DFT results

polar Pca2₁ Hf0.5Zr0.5O2 containing La on 6.25% of cation sites together with compensating O-site vacancies on 1.56% of O sites, (001) film, equibiaxial strain -3%, one SQS realization (Hf15Zr15La2O63), lowest unconstrained path found for polarization switching in 32 f.u. | DFT-PBEsol (remark: not checked against measurements; the path passes a structure below both polar states) | switching barrier 23.7 meV per formula unit
the gas-phase dissociation SeI⁺ → Se⁺ + I | ωB97M-V//ωB97X-D3(BJ) (remark: not checked against measurements) | dissociation energy at 0 K 2.74 eV
NO on tetragonal WSi2(112) with Si termination | rev-vdW-DF2 (remark: this method missed its lab check on binding energies; the surface itself rearranges) | harmonic free energy of adsorption at 10 Pa (200 °C) -1.38 eV | harmonic free energy of adsorption at 10 Pa (300 °C) -1.12 eV | harmonic free energy of adsorption at 10 Pa (400 °C) -0.86 eV
cleavage of free AlBr3(CO)⁺ into AlBr2(CO) and Br with the charge retained on the Br fragment | ωB97M-V//ωB97X-D3(BJ) (remark: not checked against measurements) | dissociation energy at 0 K 6.00 eV
reaction InCl2(NH3)(g) → InCl(NH3)(g) + Cl(g) | ωB97M-V//ωB97X-D3(BJ) (remark: not checked against measurements) | bond dissociation energy at 0 K 2.33 eV
gaseous B(CH2)(CH3)2 | ωB97M-V//ωB97X-D3(BJ) | ground-state spin multiplicity 2
monoclinic hafnium dioxide in P2_1/c, No. 14, lead-on-hafnium substitution, chemical potentials referenced to the elemental phases | r2SCAN with HSE06 band edges (remark: not checked against measurements) | formation energy with Fermi level in mid gap 8.98 eV | most stable charge with Fermi level in mid gap 0.00 e
bare Ru(0001), (2,4-dimethylpentadienyl)(ethylcyclopentadienyl)ruthenium adsorbed on a full inhibitor layer of (dimethylamino)trimethylsilane (bound by SiMe3(NMe2) → SiC5H14N* + ½ H2; 1.9 per nm²), less one molecule per cell,, 1.57 nm² cell, gas at 10 Pa | transition-state theory on optB88-vdW//r2SCAN+rVV10 (remark: not checked against measurements; with estimated vibrations) | log10 of the equilibrium fractional coverage by the intact molecule, ignoring reactions (250 °C) -3.1
alpha-gallium(III) nitride, selenium-on-nitrogen substitution, at the chemical-potential limit giving the lowest formation energy, Δμ(Se) = -1.11 eV, Δμ(N) = -1.03 eV (elemental references) | r2SCAN with HSE06 band edges + a hydrogenic model with r2SCAN's band mass (remark: not converged with the cell's size; not checked against measurements) | formation energy with Fermi level at valence band top (charge 0) 3.47 eV
solution-phase equilibrium [B(HO2)(OH)3]⁻ ⇄ [B(O2)(OH)3]²⁻ + H⁺ (solvent: water), ligand, in any protonation state: peroxide | r2SCAN-D4/SMD//B3LYP-D4 with no outer waters and a literature proton hydration energy (remark: the same calculation in ωB97M-V/SMD missed its lab check; the method's mean absolute error on like measurements is 4.0 log units) | pKa at 25 °C 24.3
extra F atom at an interstitial site in an m-ZrO2(010) stack between TiN(001) electrodes, O-enriched by 5.5 per nm², interface 1, 10.8 Å between the defect and the outermost electrode plane, in m-phase ZrO2, 9.2·10¹³ cm⁻² | DFT-r2SCAN (remark: one site in one model) | charge state at the electrode's Fermi level -1 e | number of Bader electrons that the electrode gains from the defect -0.34 | Bader charge of the F atom -0.80 e | length of the F atom's shortest bond, to Zr 2.19 Å
surface reaction Ti(CH3)_ads → Ti(CH2)_ads + H_ads on TiN(100), N/Ti termination | RPBE//rev-vdW-DF2 (remark: the program warned about an electronic state; the barrier may be too low, as DFT didn't follow the whole path; the top lies below the separated reactants or products) | activation barrier from the adsorbed reactant 0.64 eV
the reaction SiI2N(C(CH3)(NCH(CH3)2))(CH(CH3)2)* → iPr-amd* + SiI2* on Co/Si-terminated CoSi(100), iPr-amd: N,N'-diisopropylacetamidinate | harmonic transition-state theory on rev-vdW-DF2 (remark: this method missed its lab check on barriers; the barrier may be too low, as DFT didn't follow the whole path) | log10 of the forward rate constant in s⁻¹ (200 °C) 9.6 | log10 of the forward rate constant in s⁻¹ (300 °C) 10.2 | log10 of the forward rate constant in s⁻¹ (400 °C) 10.7 | log10 of the backward rate constant in s⁻¹ (300 °C, per site at unit coverages) -1.1
Ca-doped rocksalt ZnO with 4.17% of the cation sites substituted, stress-free, Zn46Ca2O48 SQS supercell, one configuration | HSE06 on r2SCAN+rVV10 geometries (remark: the same calculation in r2SCAN+rVV10 missed its lab check) | energy relative to the wurtzite phase 243.3 meV per formula unit
an isolated pair of neutral N and Te atoms, lowest electronic state found | scalar-relativistic r2SCAN | highest occupied orbital energy (0.15 Å apart) -2.32 eV | highest occupied orbital energy (0.2 Å apart) -5.26 eV | highest occupied orbital energy (0.25 Å apart) -5.30 eV | highest occupied orbital energy (0.3 Å apart) -4.78 eV | highest occupied orbital energy (0.35 Å apart) -3.45 eV | highest occupied orbital energy (0.4 Å apart) -3.46 eV
amorphous SiO2 with 4.1 OH per nm², reaction O-H* + MoO2Cl2 → O-MoO2Cl* + HCl at a full inhibitor layer of pyridine (bound by pyridine → pyridine*; 2.1 per nm²), less one molecule per cell,, 1.45 nm² cell, gas at 10 Pa | transition-state theory on HSE06-D3(BJ)//r2SCAN+rVV10 (remark: not checked against measurements; one patch of a glass that a learned potential made; the slab has a lower form; with estimated vibrations) | Arrhenius activation energy of the reaction from the adsorbed state (400 °C) 0.89 eV | log10 of the rate constant of the reaction from the adsorbed state in s⁻¹ (400 °C) 6.6 | log10 of the reverse rate constant in s⁻¹ (400 °C) 11.6 | log10 of the reaction probability per collision (400 °C) -3.2
amorphous phase of In-Ga-Zn-O with 4:2:3 cation stoichiometry, O atom (bonded to 1 In and 3 Zn; 3.99 Å from the defect) at interstitial H (charge +1; as a hydroxyl; nearest metals Ga at 2.3 Å, Zn at 2.4 Å, Ga at 2.8 Å, In at 3.1 Å and Zn at 3.2 Å) | DFT-r2SCAN (remark: such values missed their lab check; a learned potential made the glass) | quadrupole coupling C_Q of ¹⁷O -1.25 MHz | field-gradient asymmetry η 0.55
4H-SiC(0001) with a single hydrogen atom chemisorbed on each first-layer Si atom, etch step (*C)3SiH + HF(g) → (*C)3SiF + H2(g) (HF replacing H), 0.98 nm² slab model | r2SCAN+rVV10 (remark: this method missed its lab check on barriers; on the hexagonally stacked one of this polytype's two terraces) | activation barrier (from the adsorbed state) 1.47 eV | transition-state energy (relative to the separated reactants) 1.35 eV | reverse barrier (from the adsorbed products) 2.76 eV
a-SiCN:H (39 at.% H, Si36N22C28H54), reaction Si-N + NH3 → Si-NH2 + H-N of one molecule with one Si-N bond, one site chosen for a low TS, d(Si–N) = 1.77 Å, neighbors: 2 N + 2 C (attacked Si), 1 H + 2 Si (leaving N), angles to the bond at N = 116°, 118° | rev-vdW-DF2 on r2SCAN+rVV10 geometries (remark: barely checked against measurements; the glass is a bond-switching model; probably about 0.2 eV too low, to judge by coupled cluster on molecules) | transition-state energy (relative to the free gas and the empty glass) 0.78 eV | activation barrier (from the molecule's lowest state beside the bond) 1.23 eV
macedonite (lead titanium oxide), molybdenum-on-titanium substitution | DD-RSH-CAM | zero phonon line (electron capture at charge +2) 2.35 eV | relaxation energy (electron capture at charge +2) 0.91 eV | mean phonon energy (electron capture at charge +2) 86 meV | lower bound on the Huang Rhys factor (electron capture at charge +2) 10.6 | classical barrier to nonradiative capture (electron capture at charge +2) 0.57 eV | emission peak if radiative (electron capture at charge +2) 1.44 eV
Si-doped rocksalt GaN with Si on 18.8% of cation sites and charge-compensating cation vacancies on 6.25%, stress-free, Ga36Si9N48 SQS supercell, one configuration | DFT-PBEsol (remark: the same calculation in r2SCAN+rVV10 missed its lab check) | energy relative to the wurtzite phase 671.7 meV per formula unit
BN in F-43m, H on N's site, charge +2, no free-carrier scattering, 1e20 defects/cm³ | r2SCAN + T-matrix and Boltzmann transport (remark: this method missed its lab check on dopants that give free carriers; the defect's scattering is probably a little low) | lattice thermal conductivity at 300 K (with only the defect's force-constant change) 377 W/(m K)
an As dangling bond (backed by two Ga and one In) with added F near the interface of Al2O3 on In0.5Ga0.5As(110), 0.6 Å into the In0.5Ga0.5As from interface 1, the upper (110) face of In0.5Ga0.5As against Al2O3 | DFT-r2SCAN (remark: one site in one model; shallow levels aren't counted; a lower structure may be missing; the passivant doesn't stay bonded at the defect; the defect moves or rebonds away from this site) | stable charge across the gap of In0.5Ga0.5As -2 e
gas-phase ion-pair formation e⁻ + TaF5(py) → TaF4(py)⁺ + F⁻ + e⁻, py: pyridine | ωB97M-V//ωB97X-D3(BJ) (remark: not checked against measurements) | thermochemical threshold energy at 0 K 9.00 eV
the reaction Ta(NH2)Br3* → Ta(NH2)Br2* + Br* on N-terminated ε-TaN(10-11) | RPBE//rev-vdW-DF2 (remark: no saddle, as the path falls straight to the products; the top lies below the separated reactants or products) | energy of the proposed path's top above the adsorbed reactant -0.23 eV
interstitial O in a non-crystalline In-Ga-Zn mixed oxide (In:Ga:Zn = 1:1:2 by moles of metal), site whose relaxed q = 0 state is a peroxy group, bonds in Å: first O to Ga 1.89 and 1.97, second O to Zn 2.10 and In 2.14 | HISS (remark: a learned potential made the glass; not checked against measurements, and a related check on crystals missed; one site in one model; includes a lasting rearrangement of the glass) | transition level below conduction band (0/-2) 1.42 eV | transition level above valence band (0/-2) 2.05 eV
Al3Pt2 in P-3m1, No. 164, platinum self-interstitial | RPBE + dilute-defect thermodynamics (remark: not checked against measurements) | effective formation energy at low temperature (stoichiometric crystal) 1.37 eV
Ir3Si in I4/mcm, r2SCAN structure | HSE06 + Boltzmann transport with a constant relaxation time (remark: the same calculation in r2SCAN missed its lab check on Hall coefficients for a constant mean free path; the mean Hall coefficient's sign depends on the scattering that is assumed) | ordinary weak-field Hall coefficient at 295 K (negative if electron-like) (field along a) -0.316 ×10⁻¹⁰ m³/C | ordinary weak-field Hall coefficient at 295 K (negative if electron-like) (field along c) 0.679 ×10⁻¹⁰ m³/C | ordinary weak-field Hall coefficient at 295 K (negative if electron-like) (averaged over directions) 0.016 ×10⁻¹⁰ m³/C
gas-phase reaction [FeI2]2 → 2 FeI2 | PBE0-D3(BJ) (remark: a ground state's spin is unsure) | dissociation enthalpy at 298 K 159.2 kJ/mol | reaction entropy at 298 K and 1 bar 172 J/(mol K)
aqueous cleavage of the In-O bond of In(OH)2(H2O)-OGa(OH)2(H2O) (a cluster model of an oxide of In, Ga, Zn or Sn, such as IGZO or ITO) by oxalic acid, 3 extra explicit H2O, [etchant] = 1 M, incoming ligand coordinates to the metal first | LC-ωPBE-D3(BJ)/SMD//B3LYP-D4 (remark: this method missed its lab check; no saddle was found, so a constrained structure stands in for it; includes the metal's uptake of water; the metal may hold too few waters; forms with a further bridge, which can be much lower, were left out) | Gibbs energy of the second transition state relative to the separated reactants (In-O forms, 25 °C) -47.9 kJ/mol
reaction RhCl(PF3)2(g) → Rh(PF3)2(g) + Cl(g) | r2SCAN-D4//ωB97X-D3(BJ) (remark: not checked against measurements) | bond dissociation energy at 0 K 3.83 eV
lead zirconate titanate 50/50 (Pb2ZrTiO6) in R3m, No. 160, silicon-on-lead substitution, Wyckoff 3a site, 9-fold coordinated by O, mean neighbour distance 2.77 Å | DD-RSH-CAM | transition level above valence band (+2/0) 3.17 eV | transition level below conduction band (+2/0) 1.21 eV